First-principles data

compound  space group  system  method  remark  result
amorphous indium gallium zinc oxide with an atomic ratio of In:Ga:Zn = 2:1:3  -  Zn atom (bonded to 3 O; to 4 O without the defect; 2.66 Å from the defect) at an O vacancy (charge 0; the missing O was bonded to 2 In, 1 Ga and 1 Zn; nearest metals Ga at 1.7 Å, In at 2.1 Å, In at 2.4 Å, Zn at 2.7 Å and Zn at 2.9 Å)  r²SCAN  such values missed their lab check; a learned potential made the glass; it may ionize in a larger cell  C_Q (e²qQ/h) of ⁶⁷Zn 56.0 MHz; η_Q 0.26
hexagonal ruthenium (Ru)  P63/mmc  Ca replacing Ru at the I_1 fault, (0001) plane,  r²SCAN  -  Bader charge on Ca at the site closest to the fault plane 1.16 e; shortest interatomic distance from Ca at the site adjacent to the fault plane (closest site) 2.767 Å; calcium Bader net charge away from the fault (bulk-like site) 1.14 e; Ca nearest-neighbour distance far from the fault plane 2.74 Å; relaxation volume Ω_rel in the bulk-like region distant from the fault 8.0 Å³